DFT results

BaKBiTe3 (P21/m) was studied in r2SCAN, where its crystallographic density Dx equals 5.330 g/cc, its ⟨dNN⟩ equals 3.228 Å, its length of lattice vector a equals 8.359 Å, its lattice parameter b equals 4.722 Å, its lattice constant c equals 12.13 Å and its cell angle beta (conventional cell) equals 90.32 °.